Computed values

| Compound | Symmetry | Theory | E_f [eV atom⁻¹] |
|---|---|---|---|
| In4NiPd | No. 123 | rMS-RPBEl | -0.28 |